DFT results

C at the asymmetric 31° grain boundary (-5 -3 4)/(-3 2 1) in θ-CuAl2 (minimum-energy arrangement found, solute density 1.81 atoms nm⁻²) was studied in DFT (r2SCAN) (remark: not checked against measurements), where its total segregation energy divided by the number of solute atoms (from the most stable site in bulk CuAl2, negative if bound) equals -0.80 eV.